1. orthorhombic SrCaTiRuO₆ in Pmmm, orthorhombic: DFT (PBE) (remark: doubtful: the cell and its end members may not have kept one structure) energy of mixing from Sr2TiRuO6 and Ca2TiRuO6 in the P4/mmm structure 0.792 meV/atom